DFT results

Compound, Space group, System, Method, Remark, Result
HgF2, Fm-3m, -2.4% uniaxial strain along [111], PBE+D3(BJ), -, strain energy per atom 0.839 meV/atom; uniaxial tensile stress (negative in compression) -0.936 GPa
cubic antiperovskite Ca3NSb, -, -1.6% uniaxial strain along [001], PET-OMAD-S (machine-learned potential), -, strain energy per atom 2.295 meV/atom; uniaxial tensile stress (negative in compression) -2.106 GPa
wurtzite SiGe, P63mc, +2.4% biaxial strain in the (0001) plane, Tersoff (force field), -, strain energy per atom 14.72 meV/atom; average of the two in-plane principal stresses (tension taken as positive) 4.451 GPa
ZnO (zinc oxide), F-43m, +1% biaxial strain in the (111) plane, PET-OMat-S (machine-learned potential), -, strain energy per atom 1.825 meV/atom; average of the two in-plane principal stresses (tension taken as positive) 2.309 GPa
GaAlSb2, P-4m2, "+2.25% biaxial strain in the (001) plane, other dimensions held", PBEsol, -, strain energy per atom 10.14 meV/atom; average of the two in-plane principal stresses (tension taken as positive) 2.435 GPa
ScInAlN3, P3m1, "+3% uniaxial strain along [0001], other dimensions held", LDA, -, strain energy per atom 12.58 meV/atom; uniaxial tensile stress (negative in compression) 13.22 GPa
brucite-type H2CdO2, -, +1% biaxial strain in the (0001) plane, PET-OMAD-S+D3(BJ) (machine-learned potential), -, strain energy per atom 0.830 meV/atom; average of the two in-plane principal stresses (tension taken as positive) 1.399 GPa
zincblende cadmium sulphide, F-43m, +4.5% biaxial strain in the (001) plane, Stillinger-Weber (force field), -, strain energy per atom 34.09 meV/atom; average of the two in-plane principal stresses (tension taken as positive) 4.601 GPa
alpha-aluminum, -, -2% uniaxial strain along [001], vdW-DF, doubtful, strain energy per atom 2.436 meV/atom
ordered ZnS0.5Se0.5, P-4m2, +3% biaxial strain in the (001) plane, LDA, -, strain energy per atom 9.954 meV/atom; average of the two in-plane principal stresses (tension taken as positive) 2.570 GPa
ordered Mg0.5Zn0.5Te, P-4m2, +0.5% biaxial strain in the (001) plane, PET-OMAD-S (machine-learned potential), -, strain energy per atom 0.216 meV/atom; average of the two in-plane principal stresses (tension taken as positive) 0.224 GPa
zincblende gallium arsenide, F-43m, -1.2% uniaxial strain along [110], GFN1-xTB (tight binding), -, strain energy per atom 0.828 meV/atom; uniaxial tensile stress (negative in compression) -0.951 GPa
vacancy-ordered double perovskite cesium hexachlorotitanate, -, +0.8% biaxial strain in the (001) plane, PBE, -, strain energy per atom 0.179 meV/atom; average of the two in-plane principal stresses (tension taken as positive) 0.103 GPa
fluorite cadmium fluoride, -, +2.25% biaxial strain in the (001) plane, PBEsol, -, strain energy per atom 7.198 meV/atom; average of the two in-plane principal stresses (tension taken as positive) 4.310 GPa
AlBN2, R3m, "+1% uniaxial strain along [0001], other dimensions held", PBEsol, -, strain energy per atom 1.621 meV/atom; uniaxial tensile stress (negative in compression) 6.586 GPa
purple plague (AuAl2), -, +1% biaxial strain in the (001) plane, SevenNet-l3i5 (machine-learned potential), -, strain energy per atom 0.919 meV/atom; average of the two in-plane principal stresses (tension taken as positive) 0.797 GPa
GaBAs2, P-4m2, -3.6% uniaxial strain along [110], LDA, -, strain energy per atom 8.806 meV/atom; uniaxial tensile stress (negative in compression) -4.158 GPa
CuAu-I Ga0.5Al0.5As, -, +2.4% biaxial strain in the (110) plane, RPBE, -, strain energy per atom 8.842 meV/atom; average of the two in-plane principal stresses (tension taken as positive) 2.303 GPa
cristobalite-type boron arsenate, -, +1.5% biaxial strain in the (001) plane, MACE-MPA-0 (machine-learned potential), -, strain energy per atom 1.055 meV/atom; average of the two in-plane principal stresses (tension taken as positive) 0.906 GPa
AlBP2, R3m, -1% uniaxial strain along [11-20], PET-OMat-S (machine-learned potential), -, strain energy per atom 0.873 meV/atom; uniaxial tensile stress (negative in compression) -1.678 GPa
magnesium aluminate spinel, Fd-3m, -4.5% biaxial strain in the (001) plane, PET-OMAD-S+D3(BJ) (machine-learned potential), -, strain energy per atom 32.26 meV/atom; average of the two in-plane principal stresses (tension taken as positive) -12.59 GPa
sphalerite-type cadmium telluride, -, +0.5% biaxial strain in the (001) plane, Stillinger-Weber (force field), -, strain energy per atom 0.330 meV/atom; average of the two in-plane principal stresses (tension taken as positive) 0.310 GPa
PbTiO3 (PTO), P4mm, +2.25% biaxial strain in the (001) plane, PBE, doubtful: it relaxed to a cell whose proportions differ from the given one's by over 8%, strain energy per atom 6.604 meV/atom; average of the two in-plane principal stresses (tension taken as positive) 3.188 GPa
Al3NP2, P3m1, -0.8% biaxial strain in the (11-20) plane, PBEsol, -, strain energy per atom 1.447 meV/atom; average of the two in-plane principal stresses (tension taken as positive) -1.708 GPa